Crystal, Case, Functional, Remark, Stable charge with the Fermi level at the VBM of 4H-SiC [e], Stable charge with the Fermi level at the CBM of 4H-SiC [e]
"V_C near the 4H-SiC/SiO2 interface, SiO2 on both polar faces", "3.8 Å into the 4H-SiC from interface 1, the Si face, (0001), of 4H-SiC against SiO2, at a site bonded to 4 Si", TASK, one site in one model; shallow levels aren't counted, 2, -2